DFT results

According to transition-state theory on optB88-vdW//r2SCAN+rVV10, (tert-butyl)(dimethylamino)dimethylsilane adsorbed on amorphous HfO2 surface with an OH density of 6.7 nm⁻² (surface cell area 1.19 nm², p = 10 Pa) (remark: not checked against measurements; one patch of a glass that a learned potential made) has a log10 of the fractional coverage of physisorbed or chemisorbed intact molecules in equilibrium with the gas at 250 °C, not counting reactions of -3.9. At the transition-state theory on rev-vdW-DF2//r2SCAN+rVV10 level, H2O adsorbed on a full inhibitor layer of acetylacetone (enol) (bound by Hacac + OH* → C5H7O2* + H2O; 2.8 per nm²) on OH-covered wurtzite CoO(0001) (5.7 bridging OH/nm²) as a model for the native oxide on Co (surface cell area 1.40 nm², p = 10 Pa) (remark: r2SCAN+rVV10 missed its lab check on layers' densities and losses; includes a rearrangement of the surface; this method nearly closes the oxide's gap) shows a log10 of the fractional coverage of physisorbed or chemisorbed intact molecules in equilibrium with the gas at 250 °C, not counting reactions of -2.9.